Calculated properties

Q: What does a search for other structures (r2SCAN, from learned potentials' guesses) give for LaCo2Al9 (P6/mmm)?
A: The relative energy of the lowest competing CSP structure (this crystal = 0) is 31 meV atom⁻¹.